At the SCAN level, Mg1 Zr3 (Pm-3m, #221) shows a DOS near EF (about ±0.2 eV) of 1.085 states/eV per atom.
According to TM, Ag1 Ti1 Zr1 (I4mm, #107) (ε_[100] = -2%, uniaxial) has a DOS near EF (about ±0.2 eV) of 0.754 states/eV per atom, an average Fermi velocity of 3.097 10⁵ m/s, a total energy per atom referenced to zero strain of 2.767 meV atom⁻¹ and a uniaxial stress σ (positive in tension) of -2.216 GPa.
According to r²SCAN0, ZrF4 (Fdd2) has a theoretical band gap Eg of 9.59 eV.
According to MACE-MPA-0 (machine-learned potential), Ba2 Cu6 Ga3 Sr1 (C2/m, #12) has a formation enthalpy of -0.23 eV per atom.